Calculated properties

crystal & space group & case & method & DOS within ~0.4 eV of EF [states/eV per atom] \\
\hline
orthorhombic La₂CuO₄ & - & substitutional Sn on the Cu site (SnCu), sublattice concentration 1/4 & DFT (r2SCAN) & 0.089 \\
ScHf2ZrN4 & P2/m & neutral Hf vacancy (site 1 of 2), 32-atom cell & DFT-LDA & 0.238 \\
Sc₃Ru₂Au & P4/mmm & neutral C interstitial (Cᵢ), 24 atoms/cell & optB88-vdW & 0.499 \\
Au₂GaTe₃ & Cc & substitutional I on the Te site (ITe) (site 3 of 3), sublattice concentration 1/18 & DFT (r2SCAN) & 0.352 \\
RuNiGe₄ & Fmmm & neutral Ru vacancy (VRu), 24 atoms/cell & DFT (PBEsol) & 0.423 \\
Y3Sc2 & R-3m & - & DFT-LDA & 1.721 \\
Cu₂AsSe₂S & Cmc2₁ & - & HSE12 & 0.359 \\
4H-Ag & P6₃/mmc & - & r2SCAN+SOC & 0.268 \\